DFT results

hexagonal erbium trichloride (#194) by r²SCAN+rVV10 -> formation energy -2.58 eV/atom [observed: ErCl3 (C2/m): formation enthalpy -998.7 kJ/mol (298 K)]
trigonal Sr₃NiOs₂O₉ (#164) by DFT-r2SCAN -> formation energy -2.10 eV/atom
tetragonal MgCdGe₂P₄ (#82) by DFT-r2SCAN -> formation energy -0.29 eV/atom
orthorhombic Ca₃ScPd₄ (#47) by DFT-r2SCAN -> formation energy -0.74 eV/atom
orthorhombic Ba₅Nb₂O₁₀ (#36) by r²SCANh -> formation energy -3.10 eV/atom
orthorhombic Dy₃GaO₆ (#36) by r²SCAN+rVV10 -> formation energy -3.53 eV/atom
tetragonal Ba₂TaNb₄O₉ (#123) by DFT-r2SCAN -> formation energy -2.84 eV/atom
rhombohedral Sc₂SiI₂ (#166) by r²SCAN+D4 -> formation energy -1.17 eV/atom